rev-vdW-DF2//r2SCAN+rVV10 run on GaN(0001) slab with F at three per four uppermost Ga atoms, after 5.7 N per nm² were each swapped for 3 F, 1.05 nm² surface cell (remark: a rebuilt layer, which a real surface needn't reach; the polar slab has an unscreened field) finished: shift of the vacuum level from the unmodified surface (against the potential deep in the slab) = 0.64 eV